r²SCAN predicts that K2PdS2 (Cmc21) (remark: doubtful) has a hole mass (harmonic mean over directions) of 1.574 m_e.
GGA-PBEsol predicts that the Lu-Ni-Au compound Lu3Ni2Au (P4/mmm, no. 123) has a lowest optical phonon at the zone centre (negative if imaginary) of 49.37 cm⁻¹.
GGA-PBEsol gives LaTeO3F (P-1, no. 2) (+0.5% uniaxial strain along [100]) a volume of 19.3 Å³/atom.
r2SCANh predicts that copper iridium sulfide (CuIrS2) (P2_1/m, no. 11) (remark: doubtful) has a volume of 18.3 Å³/atom.
PET-OMAD-S (machine-learned potential) gives CuAgIn2S2Se2 (P1) a volume of 23.9 Å³/atom.
PBEsol+D3 predicts that aluminum indium tin oxide (Al2In2SnO8) (C2/m, no. 12) has a formation energy of -2.17 eV/atom.
r²SCAN gives hafnium tin oxide (HfSnO4) (I4_1/amd, no. 141) (remark: without LO-TO splitting) a highest zone-center phonon of 864 cm-1.
HSE06+BSE predicts that 4H-zinc(II) sulfide (P6_3mc, no. 186) has a refractive index at 589 nm with excitons of 2.562. As measured, ZnS (β, F-43m) has a refractive index of 2.4.
r²SCAN predicts that strontium copper antimonide (SrCuSb) (P-6m2, no. 187) has a density of states within about 0.2 eV of the Fermi level of 0.218 states/eV per atom, a mean Fermi velocity of 3.681 10⁵ m/s, a Drude plasma energy (mean over directions) of 1.834 eV, a Drude plasma energy (in the basal plane) of 2.036 eV, a Drude plasma energy (along c) of 1.343 eV and a resistivity times mean free path, ρλ (mean over directions) of 68.46 10⁻¹⁶ Ω m².
AM05 gives magnesium mercury zinc telluride (Mg2HgZn2Te5) (R3m, no. 160) an electron effective mass of 0.10 m_e.
r2SCAN+rVV10 gives the Ti-Ni-Al compound TiNiAl2 (Cmcm, no. 63) a volume of 14.2 Å³/atom.
AM05 predicts that LiTiPdGa (F-43m) has a computed smallest direct gap of 1.281 eV.
rigid-ion Morse (force field) gives SrCa4O5 (C2/m) (-1.6% biaxial strain in the (001) plane) an energy relative to the unstrained cell of 4.872 meV/atom and a mean in-plane stress, positive in tension of -3.527 GPa.
HSE gives the La-Sc-Zn compound LaScZn4 (P6/mmm, no. 191) (remark: without LO-TO splitting) a highest zone-center phonon of 206 cm-1.
PET-MAD-S 1.6 (machine-learned potential) gives TaNb5As2P4 (P1, no. 1) a formation energy of -0.98 eV/atom.
TASK predicts that ZrSi3C4 (P-4m2, no. 115) (on the lattice of TiSi3C4) has a computed band gap of 0.88 eV.
GGA-PBEsol gives cadmium zinc mercury telluride (Cd2ZnHgTe4) (Pm, no. 6) a bulk modulus of 43 GPa.
HSE gives Co2Al2Ge (P-3m1) a lowest optical phonon at the zone centre (negative if imaginary) of 164.5 cm⁻¹.
G0W0+BSE predicts that MgZnO2 (I41/amd) (-2.25% biaxial strain in the (001) plane) has a refractive index at 589 nm with excitons of 1.931.
GGA-PBEsol predicts that Mg4ZnTe5 (R3m) (remark: without LO-TO splitting) has a highest zone-center phonon of 284 cm-1.
HSE gives beta-elemental tin (-1.2% uniaxial strain along [100]) (remark: doubtful) an energy relative to the unstrained cell of 1.090 meV/atom.
PET-MAD-S 1.6 (machine-learned potential) predicts that Fr3Cs3H2Br4 (C2/m, no. 12) has a bulk modulus of 9 GPa.
GGA-PBEsol gives sodium scandium silver chloride (NaScAg2Cl6) (R3, no. 146) (+1.5% biaxial strain in the (0001) plane) a computed band gap of 2.57 eV.
WC gives the Ba-Mg-Ag compound BaMgAg (I4/mmm, no. 139) a volume of 30.1 Å³/atom.